Task: estimate the r2SCAN result for Ti19Zn10O48 (C2).
Answer: ν of the most intense IR absorption 237 1/cm, IIR of the most intense line 11979 km/mol per formula unit, total integrated infrared absorption intensity per unit volume 112.76 km/mol per Å³, strength of the most intense infrared absorption line normalised to the summed strength of all lines 13 % and highest Γ-point phonon frequency without LO–TO splitting 809 1/cm